Computed values

formula & space group & method & density of states within about 0.4 eV of the Fermi level [states/eV per atom] \\
\hline
AuNi$_2$MgN & P4/mmm, No. 123 & r²SCAN+rVV10 & 0.599 \\
hexagonal SnPt & - & DFT (PBEsol) & 0.382 \\